First-principles data

At the r2SCAN + one-dimensional multiphonon theory with HSE06 coupling level, the vacancy-tin pair (Vac_Ga–Sn_Ga) in α-gallium(III) nitride (net spin moment: 3 μB for charge +1, 2 μB for charge 0) (remark: the spin is unsure; depends on where the coupling is taken; such values missed their lab check badly, and real capture can be far faster) shows a direct NMP hole capture cross section, 300 K, charge state 0 of 7.1e-15 cm².
At the HSE06 + one-dimensional multiphonon theory level, the sodium-platinum pair (Na_i–Pt_Si) in c-elemental silicon (net spin moment: 1 μB for charge 0, 0 μB for charge -1) (remark: the spin is unsure; from an extrapolated curve; other routes probably dominate; such values missed their lab check badly, and real capture can be far faster) shows a direct NMP hole capture cross section, 300 K, charge state -1 of 2e-24 cm², a direct NMP hole capture cross section, 450 K, charge state -1 of 6.8e-22 cm² and a Cp (300 K, direct multiphonon capture, defect charge q = -1 before capture) of 3.1e-17 cm³/s.
At the r2SCAN + one-dimensional multiphonon theory with HSE06 coupling level, an arsenic atom occupying a hafnium lattice site in baddeleyite-type hafnium dioxide (net spin moment: 1 μB for charge 0, 0 μB for charge -1) (remark: one charge is never the lowest (negative U); the host also self-traps holes; from an extrapolated curve; other routes probably dominate; near or past the s-wave limit, so it only shows fast capture; such values missed their lab check badly, and real capture can be far faster) shows a direct NMP hole capture cross section, 300 K, charge state -1 of 3.6e-14 cm².
According to HISS + one-dimensional multiphonon theory with HSE06 coupling, the hydrogen-vacancy pair (H_i–Vac_Ga) in indium gallium zinc oxide in P2/m (cation-ordered structure, total magnetic moment 0 μB for q = 0 and 1 μB for q = -1, metastable configuration at q = 0) (remark: one charge is never the lowest (negative U); a lower electronic state was found; one charge would lose its carrier to a band; the carrier changes its orbital on the way; other routes probably dominate; such values missed their lab check badly, and real capture can be far faster) has a direct NMP hole capture cross section, 300 K, charge state -1 of 3.4e-24 cm².
At the HISS + one-dimensional multiphonon theory with HSE06 coupling level, interstitial iron in 4H-carborundum (total magnetization (μB): 3 for q = +1, 2 for q = 0, metastable minimum for q = 0) (remark: other routes probably dominate; depends on where the coupling is taken; such values missed their lab check badly, and real capture can be far faster) shows a σn(T = 300 K) for direct multiphonon capture of an electron at a defect of charge +1 of 1.1e-18 cm².
At the r2SCAN + one-dimensional multiphonon theory with HSE06 coupling level, the hydrogen-boron pair (H_i–B_Si) in β-trisilicon tetranitride (total magnetization (μB): 0 for q = 0, 1 for q = -1, metastable minimum for q = 0) (remark: a lower electronic state was found; one charge is never the lowest (negative U); one vibration describes it poorly; from an extrapolated curve; such values missed their lab check badly, and real capture can be far faster) shows a σn(T = 300 K) for direct multiphonon capture of an electron at a defect of charge 0 of 1.7e-20 cm².
According to r2SCAN + one-dimensional multiphonon theory with HSE06 coupling, Hf on Si's site next to interstitial H in α-quartz SiO2 in P3221 (net spin 0 μB at charge +1 and 1 μB at charge 0) (remark: one charge is never the lowest (negative U); from an extrapolated curve; near or past the s-wave limit, so it only shows fast capture; depends on where the coupling is taken; such values missed their lab check badly, and real capture can be far faster) has a σn(T = 300 K) for direct multiphonon capture of an electron at a defect of charge +1 of 2e-12 cm².
At the DD-r2SCAN + one-dimensional multiphonon theory with HSE06 coupling level, interstitial C in alpha-Al2O3 in R-3c (net spin 0 μB at charge 0 and 1 μB at charge -1) (remark: a lower electronic state was found; depends on where the coupling is taken; such values missed their lab check badly, and real capture can be far faster) shows a σn(T = 300 K) for direct multiphonon capture of an electron at a defect of charge 0 of 7.1e-23 cm².
At the HISS + one-dimensional multiphonon theory with HSE06 coupling level, an iridium atom occupying an indium lattice site in zinc-blende indium(III) phosphide in F-43m (net spin moment: 0 μB for charge +2, 1 μB for charge +1) (remark: such values missed their lab check badly, and real capture can be far faster) shows a direct NMP hole capture cross section, 300 K, charge state +1 of 1.1e-15 cm².
According to HISS + one-dimensional multiphonon theory with HSE06 coupling, Ag on Ga's site in β-Ga2O3 in C2/m (on the Ga site with 6 O neighbours at a mean 2.00 Å, net spin 0 μB at charge +2 and 1 μB at charge +1) (remark: a lower electronic state was found; the host also self-traps holes; the repulsion is overstated; depends on where the coupling is taken; such values missed their lab check badly, and real capture can be far faster) has a direct NMP hole capture cross section, 300 K, charge state +1 of 1.2e-20 cm².